V2NiPd5 (I4/mmm) by DFT-PBEsol -> density of states within about 0.2 eV of the Fermi energy 1.155 states/eV per atom, spin polarization near EF 92.50 %, largest on-site spin moment 1.293 μ_B